Simulation summary

When benzaldehyde adsorbed on amorphous SiO2 with 4.1 F per nm² (coverage 0.69 per nm², intact) is calculated with r2SCAN+rVV10 (remark: not checked against measurements; one small patch, and a learned potential made the glass; the surface is metastable, as it has a lower form), the adsorption energy (negative if bound) is -0.82 eV.